Computed values

Co on Mo's site beside a vacancy of S in free-standing monolayer 2H-MoS2 by HSE06 hybrid DFT (remark: a hybrid suits the metal reservoir poorly; not checked against measurements) -> formation energy when neutral (from hcp Co, bcc Mo and α-S) 5.53 eV